Computed values

formula & symmetry & system & theory & IP [eV] \\
\hline
rhombohedral CaS$_2$O$_6$ & R3 & free-standing 2D crystal, 1 layer & DFT-LDA & 8.6 \\
monoclinic Li$_2$TiO$_3$(010) surface & C2/c & 4.3 Å film & r²SCAN & 6.3 \\